Simulation summary

At the transition-state theory on optB88-vdW//r2SCAN+rVV10 level, the reaction N-H* + MoO2Cl2 → N-MoO2Cl* + HCl at a full inhibitor layer of butyltrihydroxysilane (bound by Si(nBu)(OH)3 + NH2* → SiC4H11O3* + NH3; 3.4 per nm²), less one molecule per cell, on a-Si3N4 with 4.3 NH2/nm² and 4.3 NH/nm² (1.16 nm² cell, gas at 10 Pa) (remark: not checked against measurements; an unconfirmed saddle; its edge-sharing tetrahedra may be unusually reactive; one patch of a glass that a learned potential made; the reference layer relaxed to a lower form; the separated products may be too high; the slab has a lower form; with estimated vibrations) shows a log10 of the site-normalised net rate (s⁻¹) at 250 °C, parallel reactions not considered of 3.2, a log10 of the site-normalised net rate (s⁻¹) at 400 °C, parallel reactions not considered of 2.9 and a log10 of the site-normalised net rate (s⁻¹) at 550 °C, parallel reactions not considered of 2.7.
According to transition-state theory on r2SCAN+rVV10, the reaction O-H* + Ru(EtCp)2 → O-Ru(EtCp)* + EtCpH (Ru(EtCp)2 = bis(ethylcyclopentadienyl)ruthenium) at a full inhibitor layer of butyl(dimethylamino)dimethylsilane (bound by SiMe2(nBu)(NMe2) + H* → SiC6H15* + C2H7N; 0.7 per nm²) on SiOCH model surface of methylated a-SiO2 (2.8 Si-CH3/nm², 1.4 OH/nm²) (1.45 nm² cell, gas at 10 Pa) (remark: not checked against measurements; one patch of a glass that a learned potential made; the slab may have a lower form; with estimated vibrations) has a log10 of the site-normalised net rate (s⁻¹) at 150 °C, parallel reactions not considered of -28.5, a log10 of the site-normalised net rate (s⁻¹) at 250 °C, parallel reactions not considered of -22.3 and a log10 of the site-normalised net rate (s⁻¹) at 350 °C, parallel reactions not considered of -18.1.
According to transition-state theory on optB88-vdW//r2SCAN+rVV10, the reaction [C4H10O3P]* + Mo(PhEt)2 → [C4H10O3P]Mo(PhEt)* + PhEt (Mo(PhEt)2 = bis(ethylbenzene)molybdenum) at a full inhibitor layer of butylphosphonic acid (bound by BuPO3H2 + OH* → PC4H10O3* + H2O; 5.4 per nm²), less one molecule per cell, on amorphous Al2O3 with 7.2×10¹⁴ OH/cm² (1.11 nm² cell, gas at 10 Pa) (remark: not checked against measurements; crowded by its periodic images; from a constrained structure, not a true saddle; one patch of a glass that a learned potential made; the products lie above the transition state; the reference layer relaxed to a lower form; the separated products may be too high; the slab has a lower form; with estimated vibrations) has a log10 of the site-normalised net rate (s⁻¹) at 150 °C, parallel reactions not considered of -22.7, a log10 of the site-normalised net rate (s⁻¹) at 250 °C, parallel reactions not considered of -18.0 and a log10 of the site-normalised net rate (s⁻¹) at 350 °C, parallel reactions not considered of -14.9.
According to transition-state theory on optB88-vdW//r2SCAN+rVV10, the reaction tBuCOOH → C5H9O2* + H* (by C-H scission; tBuCOOH = pivalic acid) on clean ruthenium (0001) surface (1.01 nm² cell, gas at 10 Pa) (remark: r2SCAN+rVV10 missed its lab check on sticking probabilities; assumes that the H is carried off; with estimated vibrations) has a log10 of the site-normalised net rate (s⁻¹) at 150 °C, parallel reactions not considered of 1.7, a log10 of the site-normalised net rate (s⁻¹) at 250 °C, parallel reactions not considered of 1.4, a log10 of the site-normalised net rate (s⁻¹) at 350 °C, parallel reactions not considered of 1.1 and a log10 of the site-normalised net rate (s⁻¹) at 450 °C, parallel reactions not considered of 1.0.
At the transition-state theory on r2SCAN+rVV10 level, the reaction MoOCl4 → MoOCl3* + Cl* at a full inhibitor layer of (dimethylamino)trimethylsilane (bound by SiMe3(NMe2) → SiC5H14N* + ½ H2; 2.0 per nm²) on clean tungsten (110) surface (1.48 nm² cell, gas at 10 Pa) (remark: not checked against measurements; other bonds change too; the inhibitors move aside, over an unknown barrier; the product can fall back, so it assumes a further step that takes 1 s; with estimated vibrations) shows a log10 of the site-normalised net rate (s⁻¹) at 250 °C, parallel reactions not considered of 1.1, a log10 of the site-normalised net rate (s⁻¹) at 400 °C, parallel reactions not considered of 0.9 and a log10 of the site-normalised net rate (s⁻¹) at 550 °C, parallel reactions not considered of 0.7.
According to transition-state theory on r2SCAN+rVV10, the reaction Mo(MeCp)(CO)2(NO) → O* + C8H7MoNO2* (Mo(MeCp)(CO)2(NO) = dicarbonyl(methylcyclopentadienyl)(nitrosyl)molybdenum) at a full inhibitor layer of butanethiol (bound by BuSH → C4H9S* + ½ H2; 5.6 per nm²), less one molecule per cell, on clean (100)-oriented TiN surface (1.78 nm² cell, gas at 10 Pa) (remark: not checked against measurements; an unconfirmed saddle; the product can fall back, so it assumes a further step that takes 1 s; the reference layer relaxed to a lower form; with estimated vibrations) has a log10 of the site-normalised net rate (s⁻¹) at 150 °C, parallel reactions not considered of -18.8, a log10 of the site-normalised net rate (s⁻¹) at 250 °C, parallel reactions not considered of -16.1 and a log10 of the site-normalised net rate (s⁻¹) at 350 °C, parallel reactions not considered of -15.8.
According to transition-state theory on r2SCAN+rVV10, the reaction [C4H4N]* + HfCl4 → Cl* + [C4H4N]HfCl3 at a full inhibitor layer of pyrrole (bound by pyrrole + OH* → C4H4N* + H2O; 3.3 per nm²), less one molecule per cell, on amorphous HfO2 with 6.7 OH per nm² (1.19 nm² cell, gas at 10 Pa) (remark: not checked against measurements; from a constrained structure, not a true saddle; in the adsorbed product the ligand only bridges to the surface; one patch of a glass that a learned potential made; the products lie above the transition state; the separated products may be too high; with estimated vibrations) has a log10 of the site-normalised net rate (s⁻¹) at 150 °C, parallel reactions not considered of -6.2, a log10 of the site-normalised net rate (s⁻¹) at 250 °C, parallel reactions not considered of -1.4 and a log10 of the site-normalised net rate (s⁻¹) at 350 °C, parallel reactions not considered of 1.6.
According to transition-state theory on rev-vdW-DF2//r2SCAN+rVV10, the reaction [C6H6N]* + Hf(MeCp)2Me(OMe) → Me* + [C6H6N]Hf(MeCp)2(OMe) (Hf(MeCp)2Me(OMe) = methoxo(methyl)bis(methylcyclopentadienyl)hafnium) at a full inhibitor layer of aniline (bound by aniline → C6H6N* + ½ H2; 5.4 per nm²) on clean copper (111) surface (1.48 nm² cell, gas at 10 Pa) (remark: not checked against measurements; a surface atom is drawn up, over an unknown barrier; an inhibitor lifts off the surface, over an unknown barrier; from a constrained structure, not a true saddle; its electronic state is in doubt; the final products' energy is unknown; with estimated vibrations) has a log10 of the site-normalised net rate (s⁻¹) at 150 °C, parallel reactions not considered of -27.2, a log10 of the site-normalised net rate (s⁻¹) at 250 °C, parallel reactions not considered of -22.7 and a log10 of the site-normalised net rate (s⁻¹) at 350 °C, parallel reactions not considered of -19.5.